Calculated properties

transition-state theory on HSE06-D3(BJ)//r2SCAN+rVV10 predicts that butanethiol adsorbed on methyl-functionalized amorphous SiO₂ (model of SiOCH) with 2.8 Si-CH₃/nm² and 1.4 OH/nm² (1.45 nm² cell, gas at 10 Pa) (remark: not checked against measurements; one patch of a glass that a learned potential made; the slab may have a lower form) has a log10 of the equilibrium fractional coverage by the intact molecule, ignoring reactions (250 °C) of -5.2.